Simulation summary

Formula; Space group; Method; Mean atomic volume [Å3/atom]
rhombohedral HfCoNiSi3; R3m; LDA; 14
tetragonal CoNiZn2; P4/mmm; HISS; 12